{"compound": "strontium sulfoapatite (Sr10(PO4)6S)", "system": "(01-11) slab, O-terminated, with Sr and O beneath, from the bulk band edges", "method": "HSE06 hybrid DFT", "IP [eV]": 5.13}
{"compound": "zinc blende Si0.5Ge0.5", "system": "As–P complex (As_Si–P_Si), ordered alloy", "method": "r2SCAN meta-GGA", "remark": "As_Si–P_Si(+1) can rearrange into a lower defect; As_Si–P_Si can rearrange into a lower defect", "(1+/2+) thermodynamic transition level above the valence band edge [eV]": 0.61}
{"compound": "Bi2AsTe", "space_group": "#166", "system": "(0001) slab, terminated by a half layer of Te, with Bi beneath", "method": "r2SCAN+rVV10", "outward displacement of the outermost Te atoms relative to the slab centre [Å]": 0.04}
{"compound": "Cs3Tb2DyS6", "space_group": "C2/m", "system": "Cs on Tb's site", "method": "r2SCAN+rVV10 with HSE06 band edges", "remark": "further charges may be stable; 4f levels left out", "(2-/1-) thermodynamic transition level above the valence band edge [eV]": 1.16, "(2-/1-) thermodynamic transition level below the conduction band edge [eV]": 1.83}
{"compound": "orthorhombic FeSi2", "system": "P dopant on a Si site (P_Si), 16g site at (0.13, 0.23, 0.45), under growth conditions most favorable to the defect", "method": "r2SCAN with HSE06 band edges", "remark": "further charges may be stable", "formation energy for EF in the middle of the band gap [eV]": 0.60}
{"compound": "BaSi2P2", "space_group": "P42mc", "system": "P vacancy", "method": "r2SCAN with HSE06 band edges", "emission bandwidth at room temperature for electron capture by a center of charge +1 [eV]": 0.30}
{"compound": "Ho2Si4CN6", "space_group": "#14", "system": "O dopant on a N site (O_N), at (0.26, 0.53, 0.78), Wyckoff 4e, for the growth condition that minimizes the defect's E_f", "method": "r2SCAN with HSE06 band edges", "defect formation energy ΔHD,q (q = +1, EF = EV) [eV]": -2.09, "defect formation energy ΔHD,q (q = -1, EF = EV) [eV]": 4.93}
{"compound": "Bi4CoAl7O18", "space_group": "#3", "system": "(001) slab, terminated by Bi (out of BiAl), with 2 O, Al (out of BiAl), O, O and Al2O beneath and, on the other side, terminated by Bi (out of BiAl), with 2 O, Al (out of BiAl), O, O and CoAlO beneath", "method": "r2SCAN+U", "average surface formation energy [J/m^2]": 0.93, "bulk CBM minus lowest unoccupied surface-state energy [eV]": 0.92, "mean direction-averaged surface stress (tensile positive) [N/m]": 1.7}
{"compound": "CuAu-type In0.5Ga0.5As", "system": "Be–vacancy complex (Be_Ga–V_As), ordered alloy", "method": "HSE06 hybrid DFT", "total magnetic moment in charge state +2 [μB]": 0, "total magnetic moment in charge state 0 [μB]": 0}
{"compound": "CsDyS4", "space_group": "#125", "system": "N dopant on a S site (N_S), at the chemical potential limit most favorable to the defect", "method": "r2SCAN+rVV10 with HSE06 band edges", "remark": "further charges may be stable", "defect formation energy ΔHD,q (q = +1, EF = EV) [eV]": 3.73, "defect formation energy ΔHD,q (q = 0, EF = EV) [eV]": 3.27, "defect formation energy ΔHD,q (q = -1, EF = EV) [eV]": 3.96}
{"compound": "SrCuInS3", "space_group": "P21/m", "system": "Sn on In's site, in the growth that favours it most", "method": "r2SCAN with HSE06 band edges", "defect formation energy ΔHD,q (q = +1, EF = EV) [eV]": -0.34, "defect formation energy ΔHD,q (q = 0, EF = EV) [eV]": 0.52, "defect formation energy ΔHD,q (q = -1, EF = EV) [eV]": 1.40}
{"compound": "PdTa2S6", "space_group": "#12", "system": "Pr substitutional on Pd, defect formation energy minimized over growth conditions", "method": "r2SCAN+rVV10 with HSE06 band edges", "formation energy for EF in the middle of the band gap [eV]": 2.77}
{"compound": "Au2TiTe3", "space_group": "#12", "system": "(010) slab, Au2TiTe3-terminated, with Au2TiTe3 beneath", "method": "r2SCAN+rVV10", "direction-averaged surface stress (tensile positive) [N/m]": 0.3}
{"compound": "Pr4N2Te3", "space_group": "Pnma", "system": "(001) surface, ending in Te over Pr", "method": "r2SCAN+rVV10", "remark": "4f levels left out", "direction-averaged surface stress (tensile positive) [N/m]": 0.6}
{"compound": "Sr8Rh5", "space_group": "#221", "system": "(100) slab, terminated by a half layer of Rh, with 4 Sr beneath", "method": "r2SCAN meta-GGA", "surface energy per unit area [J/m^2]": 0.73}
{"compound": "LiAsF6", "space_group": "#148", "system": "As-on-Li antisite defect (As_Li)", "method": "r2SCAN with HSE06 band edges", "remark": "further charges may be stable", "ZPL position for hole capture by a center of charge 0 [eV]": 4.42, "relaxation energy for hole capture in charge state 0 [eV]": 2.07, "mean phonon energy of the q → q + 1 hole-capture transition with q = 0 [meV]": 44, "classical nonradiative hole-trapping barrier (defect charge 0 before capture) [eV]": 0.67, "peak emission energy Eem for hole capture at charge 0 (if radiative) [eV]": 2.35, "emission FWHM at room temperature for hole capture in charge state 0 [eV]": 0.85}